We ran PET-OMAD-S (machine-learned potential) on Cd2GeSiN4 (space group I-4) (remark: without LO-TO splitting) and found that its top zone-centre optical mode is 821 cm⁻¹.
When SnHf4S9Se (space group P3m1) (under an applied pressure of 6 GPa) is calculated with HSE06+D3, the calculated direct band gap is 2.140 eV and the directionally averaged hole effective mass (harmonic mean) is 0.315 m₀.
When Co2LaSiN (space group Cmcm) (cell parameters taken from LaMn2SiN) is calculated with r²SCAN, the 589 nm reflectivity is 49.66 %, the index of refraction at 589 nm is 2.382, the extinction coefficient κ (λ = 589 nm) is 2.737, the index of refraction at 193 nm is 1.663 and the extinction coefficient κ (λ = 193 nm) is 1.601.
When TlAgO2 (space group R-3m) (+2.4% isotropic strain within the (11-20) plane) is calculated with SCAN+rVV10, the N(E) within ~0.2 eV of EF is 0.214 states/eV per atom and the avg. Fermi velocity vF is 2.261 10⁵ m/s.
When PbNi3 (space group Pm-3m) (cell parameters taken from Pd3Pb) is calculated with HSEsol, the magnetic moment is 0.50 μB per atom.
We ran PBEsol on KClF6 (space group R-3m) (+1.6% isotropic strain within the (11-20) plane) (remark: doubtful) and found that its directionally averaged hole effective mass (harmonic mean) is 4.508 m₀.
When MnNi3S4 (space group P-43m) (on the lattice of ZnNi3S4) is calculated with SOGGA, the N(E) within ~0.2 eV of EF is 0.587 states/eV per atom.
When Tl2LaAcTe3Se (space group P1) is calculated with PET-OMat-S (machine-learned potential), the formation energy per atom is -1.23 eV atom⁻¹.
We ran PET-OMat-S (machine-learned potential) on Rb2TeSeS4 (space group P1) (+2.4% [001] uniaxial strain, lateral dimensions fixed) and found that its elastic strain energy is 1.045 meV atom⁻¹ and its uniaxial stress σ (positive in tension) is 0.404 GPa.
We ran rev-vdW-DF2 on ZrTeS4 (space group P2/m) and found that its Hill shear modulus is 22.92 GPa, its VRH-averaged elastic modulus E is 56.27 GPa and its Hill-averaged Poisson ratio is 0.227.
We ran rev-vdW-DF2 on 2H-WS2 (space group P63/mmc) and found that its calculated direct band gap is 1.870 eV. Experiment gives it a smallest direct gap of 1.98 eV (300 K, A exciton transition energy, exciton binding not added).
When Ga2Sr6O (space group Fm-3m) is calculated with PBEsol, the bulk elastic modulus is 28 GPa.
We ran r²SCAN on Pd5Fe3 (space group P4/mmm) (under uniaxial strain of -0.8% in the [100] direction) and found that its calculated energy band gap is 0.00 eV.
When La4AlGa3O12 (space group P-1) is calculated with HSE06, the formation energy per atom is -2.96 eV atom⁻¹.
We ran LDA on C18H12N4 (space group P-1) (under an applied pressure of 1.5 GPa) (remark: doubtful) and found that its directionally averaged hole effective mass (harmonic mean) is 0.628 m₀.
We ran r²SCAN on PtLa2 (space group Pnma) and found that its density is 9.059 g cm⁻³, its ⟨dNN⟩ is 2.902 Å, its lattice parameter along the a axis is 7.388 Å, its b is 5.107 Å, its c lattice constant is 9.190 Å and its average distance from the La site to the atoms in its nearest-neighbour shell is 3.085 Å.
We ran HSE06 on niobium dioxide (NbO2) (space group Pa-3) and found that its N(E) within ~0.4 eV of EF is 0.527 states/eV per atom.
When MoZrSe4 (space group P2/m) is calculated with vdW-DF, the N(E) within ~0.2 eV of EF is 0.678 states/eV per atom.
When CrLiCs2H6 (space group P-3m1) ((0001)-layered antiferromagnetic order) is calculated with ωB97X, the largest on-site spin moment is 2.925 μB.
We ran HSE06 on NbLaSr2O6 (space group C2/m) and found that its calculated energy band gap is 4.72 eV.
When Al4Pt2Ta2Nb (space group C222) (under an applied pressure of 4 GPa) is calculated with r²SCAN, the N(E) within ~0.2 eV of EF is 0.762 states/eV per atom.
We ran HSE06 on Ni2MnCo3Fe2 (space group Cmmm) (remark: not the ground state) and found that its magnetic moment is 2.01 μB per atom.
When MoNb10 (space group C2/m) (under an applied pressure of 4 GPa) is calculated with r²SCAN, the mean atomic volume is 17.4 A^3/atom.
When Pd5Pt2 (space group C2/m) is calculated with LDA, the N(E) within ~0.2 eV of EF is 2.029 states/eV per atom.
When Ag2AuCu5 (space group Amm2) (at 10 GPa) is calculated with PET-OMat-S (machine-learned potential), the mean atomic volume is 13.2 A^3/atom.
When W4TaZrHf2Si4 (space group Amm2) is calculated with r²SCAN, the N(E) within ~0.4 eV of EF is 0.618 states/eV per atom, the Hill shear modulus is 116.8 GPa, the VRH-averaged elastic modulus E is 297.2 GPa, the Hill-averaged Poisson ratio is 0.272, the aggregate compressional wave velocity VP is 5.382 km/s and the isotropic aggregate VS is 3.014 km/s.
When IrMg2Ca (space group Cmcm) (-0.5% isotropic strain within the (001) plane) is calculated with PET-OMAD-S (machine-learned potential), the mean atomic volume is 21.4 A^3/atom.
When GaCu2La (space group P6_3/mmc) is calculated with r²SCAN, the mean atomic volume is 19.5 A^3/atom.
When rock-salt neptunium monosulfide (+2.4% isotropic strain within the (001) plane) is calculated with SevenNet-0 (machine-learned potential), the wavenumber of the lowest-lying optical phonon at the Brillouin zone centre (negative if imaginary) is 181.7 cm⁻¹.
We ran HSE06+D3(BJ) on Sc2GeBr2 (space group R-3m) and found that its calculated energy band gap is 0.34 eV.
When Ga3Ag2Sr (space group P6/mmm) is calculated with TPSS (remark: doubtful: it includes the strain energy of another functional's geometry), the formation energy per atom is -0.30 eV atom⁻¹.
We ran HSE12 on ZnNi3Sr2Ge4 (space group P-4m2) (cell parameters taken from Sr2Pt3ZnGe4) and found that its calculated energy band gap is 0.00 eV.